DFT results

At the DFT-r2SCAN level, KPuN2 (space group R-3m) shows a field gradient Vzz (K) of -4.80 ×10²¹ V/m², a field gradient's asymmetry (K) of 0.00, a quadrupole coupling size (K) of 7.01 MHz, a highest NQR line (K) of 3.50 MHz, a field gradient Vzz (N) of 0.68 ×10²¹ V/m² and a field gradient's asymmetry (N) of 0.00.
According to DFT-r2SCAN, ScHfSi4 (space group Amm2) has a field gradient Vzz (Sc) of -0.50 ×10²¹ V/m², a field gradient's asymmetry (Sc) of 0.42, a quadrupole coupling size (Sc) of 2.64 MHz, a highest NQR line (Sc) of 0.556 MHz, a field gradient Vzz (Hf) of 2.78 ×10²¹ V/m² and a field gradient's asymmetry (Hf) of 0.12.
According to DFT-r2SCAN, orthorhombic LaCo5 (space group Imma, no. 74) has a field gradient Vzz (La) of 10.8 ×10²¹ V/m², a field gradient's asymmetry (La) of 0.13, a quadrupole coupling size (La) of 53.7 MHz and a highest NQR line (La) of 11.5 MHz.
At the r2SCAN+rVV10 level, orthorhombic Cs5AsS4Cl2 (space group Amm2, no. 38) shows a field gradient Vzz (As) of 1.09 ×10²¹ V/m², a field gradient's asymmetry (As) of 0.01, a quadrupole coupling size (As) of 8.16 MHz, a highest NQR line (As) of 4.08 MHz, a field gradient Vzz (Cl) of -1.38 ×10²¹ V/m² and a field gradient's asymmetry (Cl) of 0.27.